Task: estimate the DFT (r2SCAN) result for Si: the Si(001) surface with 1 B, 1 P, 1 Si and 1 H added, structure a87fff.
Answer: energy from the start -0.35 eV